DFT results

[r²SCAN+rVV10] Cs3TlMg2I8 (P-3m1): calculated least direct gap = 4.03 eV, calculated band gap with spin-orbit coupling = 3.33 eV
[HSE06] tetragonal XeF2 (xenon(II) fluoride) (I4/mmm): calculated least direct gap = 4.32 eV, calculated band gap with spin-orbit coupling = 3.95 eV, calculated least direct gap with spin-orbit coupling = 4.00 eV
[HSE06] monoclinic Li2PbI4 (C2/m): calculated least direct gap = 3.13 eV, calculated band gap with spin-orbit coupling = 2.44 eV, calculated least direct gap with spin-orbit coupling = 2.44 eV
[HSE06] K2Ac2IrO7 (R-3c): calculated least direct gap = 1.94 eV